Computed values

Si(100)-(2×1) passivated with one Br per dimer atom (two per dimer), etch step (*Si)2SiBr2 + HBr(g) → (*Si)SiBr3 + *SiH (HBr breaking the Si-Si back bond; once the site has reacted with 1 Br2), periodic surface cell, 1.18 nm² in area
functional: r²SCAN+rVV10
remark: includes the strain of a crowded layer; one ligand starts as a bridge to another atom
ΔZPE_ads (before reaction): 0.03 eV

amorphous HfO2 with a surface OH concentration of 6.7 per nm², reaction O-H* + Ti(OiPr)4 → O-Ti(OiPr)3* + iPrOH (first ligand exchange), slab model with a 1.19 nm² lateral cell
functional: r²SCAN+rVV10
remark: one patch of a glass that a learned potential made
zero-point vibrational energy (ZPVE) correction to the adsorption energy of the reactant before it reacts: 0.01 eV
zero-point energy correction to the reaction energy from the separated reactants to the separated products: 0.04 eV

(100)-(2×1) Si0.5Ge0.5 with one F on each dimer atom, etch step F2(g) → F (on a further Ge) + F (on a further Si), with the surface's Ge-Si parted (the first reaction of F2 near the Si-Ge back bond of (*Ge)SiF3; once the site has reacted with 2 F2), at a site where one Ge atom starts bonded to Si at 2.36, Ge at 2.43, Ge at 2.44, Ge at 2.45 Å, 1.22 nm² cell
functional: r²SCAN+rVV10
remark: one random arrangement of the alloy
ΔZPE_ads (before reaction): 0.02 eV
ZPE(product) − ZPE(separated reactants): 0.06 eV